Hf₃TiPd₂ (space group P4mm) by PET-OMat-S (machine-learned potential) => cell volume per atom 18.7 Å3/atom
2H-YCuO₂ (space group P6₃/mmc), under an applied pressure of 2.5 GPa by DFT (PBEsol) => cell volume per atom 14.8 Å3/atom
WCoCu (space group Imm2) by vdW-DF3-opt2 => cell volume per atom 12.4 Å3/atom
Al4P2AsSb (space group R3m) by DFT-LDA => cell volume per atom 22.5 Å3/atom
Pd₂InAl₂ (space group C2/m) by r2SCAN+rVV10 => cell volume per atom 17.3 Å3/atom
Co₃RuPd₄Si₄ (space group I4̄2m) by HSE12s (remark: doubtful: the cell isn't fully relaxed) => cell volume per atom 13.6 Å3/atom
FrPbF₃ (space group R3c) by N12 => cell volume per atom 22.6 Å3/atom
BeAl₂Te₃Se (space group P1), [100] axis strained uniaxially by -1.5% by DFT (PBEsol) => cell volume per atom 26.5 Å3/atom
NbRu₃ (space group Pmm2) by MACE-MPA-0 (machine-learned potential) => cell volume per atom 14.9 Å3/atom
Ti₂CO (space group P4/mmm) by r2SCAN+rVV10 => cell volume per atom 9.8 Å3/atom
Co₃Al₂Ge₂ (space group Immm), (100)-plane biaxial strain: -0.5% by DFT (PBEsol) => cell volume per atom 12.6 Å3/atom
LaAg₂InO₄ (space group P3̄m1) by r2SCAN+D3(BJ)-ATM => cell volume per atom 17.1 Å3/atom
Li₂Ga₂S₃Se (space group C2) by DFT (PBEsol) => cell volume per atom 20.5 Å3/atom
Ti₃S₂Se₄ (space group P3̄m1) by optB88-vdW => cell volume per atom 21.1 Å3/atom
Cs₂RbTlCl₄ (space group I4/mmm), [001] axis strained uniaxially by -2% by SCAN+rVV10 => cell volume per atom 37.1 Å3/atom
KAsS2 (space group P-3m1) by DFT (r2SCAN) => cell volume per atom 23.2 Å3/atom